First-principles data

According to DFT-r2SCAN, Ti occupying an Al site at the coincidence-site-lattice Σ9 (221)[11̄0] symmetric tilt boundary in CsCl-type RuAl (one solute atom per 0.80 nm²) (remark: not checked against measurements) has an E_seg at the most stable segregation site, relative to a substitutional site in bulk RuAl (negative if bound) of 0.05 eV.
At the DFT-r2SCAN level, P substituting for Al at the coincidence interface of RuAl(110) with Ti(0001) (substituting on the most compressed Al site, one solute atom per 1.26 nm², matched at 10:18 surface cells, rotated by 5.3°, Ti strained by -2.2% and -4.2%) (remark: not checked against measurements; an idealized interface, with no sites tried inside the Ti) shows an energy change on moving the solute from a substitutional site in bulk RuAl to the segregation site of 0.34 eV.